DFT results

Compound, Space group, System, Method, Remark, Result
Ni2Al3, P-3m1, "randomly placed Cl atoms on Ni sites, 6.0 per 100 lattice sites, or 15% of the Ni sites", LDA on PBEsol geometries, the lattice partly rebuilt itself on relaxing, N(E_F) 0.26 states/(eV atom)
CoSi, P213, "random distribution of interstitial nitrogen, concentration of 12.0 per 100 lattice sites, magnetic moments initialized parallel", LDA on PBEsol geometries, not fully relaxed, N(E_F) 0.40 states/(eV atom)
non-crystalline Ru48W12N40, -, prepared by the melt-quenching technique, r2SCAN on PBEsol geometries, a learned potential made the glass, DOS at the Fermi level 0.57 states/(eV atom)
Os2Al3, I4/mmm, "unsupported (110) film with a thickness of 2.2 nm, made, thickness of 10 atomic planes", PBEsol on rescaled r2SCAN geometries, -, N(E_F) 0.555 states/(eV atom)
Ru2Al3, I4/mmm, "free-standing 0.44 nm thick (110) film, 2 atomic layers", r2SCAN, "magnetic here, unlike the bulk, perhaps spuriously; functionals differ widely on its moments", N(E_F) 0.741 states/(eV atom)
ScAl, Pm-3m, "free-standing 0.84 nm thick (100) film, 5 atomic layers, both faces Al-terminated", RPBE on rescaled r2SCAN geometries, -, N(E_F) 0.472 states/(eV atom)
Rh, Fm-3m, "randomly placed Br atoms on Rh sites, 5.8 per 100 lattice sites", PBEsol, -, N(E_F) 1.3 states/(eV atom)
Os, P63/mmc, "unsupported (0001) film with a thickness of 1.08 nm, made, 5 atomic planes, ordered array of 7.7 Cl adatoms per nm² on the upper surface", PBEsol on rescaled r2SCAN geometries, -, DOS at E_F per conductor atom 1.03 states/(eV atom)
Cu3Al, Pmmn, "unsupported Ø 0.98 nm nanowire with [001] axial orientation, made, a shorter than b, 28 atoms per repeat, as Al7Cu21", r2SCAN, -, N(E_F) 0.262 states/(eV atom)
TaSi2, P6222, "unsupported (0001) film with a thickness of 0.22 nm, made, 1-atom-thick layer", RPBE on rescaled r2SCAN geometries, the relaxation wasn't fully converged, N(E_F) 1.23 states/(eV atom)
Ir, Fm-3m, "unsupported (100) film with a thickness of 5.01 nm, made, thickness of 26 atomic planes", r2SCAN, -, N(E_F) 0.926 states/(eV atom)
Re, P63/mmc, "unsupported Ø 0.97 nm nanowire with [2-1-10] axial orientation, made, 14 atoms/cell", PBEsol + non-self-consistent spin-orbit coupling on rescaled r2SCAN geometries, -, N(E_F) 0.816 states/(eV atom)